Formula & System & Method & Remark & Result \\
\hline
gaseous GeCl2(NMe2) & name: dichloro(dimethylamido)germanium & r²SCAN-D4//ωB97X-D3(BJ) & not checked against measurements; the ion is at best metastable & adiabatic ionization energy 7.50 eV \\
amorphous In-Ga-Zn-O (In:Ga:Zn = 1:2:1) & In atom (bonded to 5 O; 2.76 Å from the defect) at interstitial H (charge -1; as a hydroxyl; nearest metals Zn at 2.3 Å, Ga at 2.6 Å, In at 2.7 Å, In at 2.7 Å and In at 2.8 Å) & LAK on r²SCAN geometries & such values missed their lab check, which had only other elements; a learned potential made the glass; metals trap two of the electrons, and in HSE06 such forms are almost never as stable as charge +1; includes a lasting rearrangement of the glass; the sign means little, as η is near 1 & C_Q (e²qQ/h) of ¹¹⁵In -254 MHz \\
an extra W atom in amorphous Zr2Al2O7 & charge +3, Fermi level at mid-gap, mean over cells' lowest sites & PBEsol on r²SCAN geometries & not checked against measurements; a learned potential made the glass & solution energy relative to bulk W 2.00 eV; insertion energy relative to an isolated W atom -7.15 eV \\
ZrO$_{2}$(-111) (monoclinic, hydroxylated, bridging OH at 4.5 nm⁻²) & surface Zr atom (bonded to 6 O, and to Br of the adsorbate; 1.5 Å below the adsorbate-free surface's top heavy atom; one of 2 alike) beside the adsorbed product of the step O-H* + ZrBr4 → O-ZrBr3* + HBr, surface coverage 0.75 nm⁻² & HSE06 ΔSCF on r²SCAN+rVV10 geometries & its lab check passed, but had no case like this; the product may have lower forms; less sure for a transition metal in a compound & Zr 3d5/2 BE shift from the substrate signal -0.19 eV \\